DFT results

- otherwise clean 1 ML Ge/Si(001)-(2×1), reaction Cl* + H* → HCl(g) (recombinative desorption) at neighbouring atoms of two dimers in one row (Ge-Cl and Ge-H), 2.36 nm² surface cell: transition-state theory on rev-vdW-DF2//r²SCAN+rVV10 (remark: r2SCAN+rVV10 missed its lab check on barriers; the products lie above the transition state) base-10 logarithm of the barrier-crossing rate constant in s⁻¹ at 400 °C 4.8, base-10 logarithm of the barrier-crossing rate constant in s⁻¹ at 600 °C 6.7, base-10 logarithm of the barrier-crossing rate constant in s⁻¹ at 800 °C 7.8, base-10 logarithm of the barrier-crossing rate constant in s⁻¹ at 1000 °C 8.6
- low-cristobalite SiO2(101) carrying 4.9 single (Q³) SiOH groups per 100 Å², reaction O-H* + AlMe2(OiPr) → O-AlMe2* + iPrOH (first ligand exchange), 1.63 nm² supercell: transition-state theory on HSE06-D3(BJ)//r²SCAN+rVV10 (remark: r2SCAN+rVV10 missed its lab check on barriers; the products lie above the transition state) log_10 k(100 °C) for barrier crossing by the adsorbed reactant (k in s⁻¹) 10.7, log_10 k(200 °C) for barrier crossing by the adsorbed reactant (k in s⁻¹) 11.1, log_10 k(300 °C) for barrier crossing by the adsorbed reactant (k in s⁻¹) 11.3, log_10 k(400 °C) for barrier crossing by the adsorbed reactant (k in s⁻¹) 11.4
- otherwise H-terminated Si(110), reaction Ge2H5* → GeH* + GeH4(g) (elimination from an adsorbed fragment; the group's GeH3 leaves with one of its own H atoms) at two bonded surface atoms (Si-Ge2H5 and Si-H), 1.25 nm² surface cell: transition-state theory on r²SCAN+rVV10 (remark: not checked against measurements; the products lie above the transition state) base-10 logarithm of the barrier-crossing rate constant in s⁻¹ at 400 °C 1.9, base-10 logarithm of the barrier-crossing rate constant in s⁻¹ at 600 °C 4.5, base-10 logarithm of the barrier-crossing rate constant in s⁻¹ at 800 °C 6.2, base-10 logarithm of the barrier-crossing rate constant in s⁻¹ at 1000 °C 7.3